Task: estimate the B3LYP-D4/C-PCM with 12 explicit outer waters result for [TaO(C₆H₈N₃O₂)(OH)₂]⁰(aq) (octahedral, singlet, ligand bound by 1 amine N, 1 carboxyl O and 1 ring N, protonated at ring N; ligand, in any protonation state: L-histidinate).
Answer: number of HOH···solute hydrogen bonds from the outer waters 5